bare Pd(111), surface Pd atom (bonded to 9 Pd, and to 2 C of the adsorbate; 0.3 Å above the adsorbate-free surface's top heavy atom) beside intact adsorbed Ru(EtCp)2, coverage 0.95 per nm² | RPBE ΔSCF on r2SCAN+rVV10 geometries (remark: its lab check passed, but had no case like this; partly dissociated, with a bond stretched by over 18%) | binding energy of the Pd 3d5/2 photoemission line (zero at the Fermi level, calibrated using one measured line) 335.58 eV | palladium 3d5/2 core-electron binding energy shift (ΔCEBE) from the same level in the substrate 0.49 eV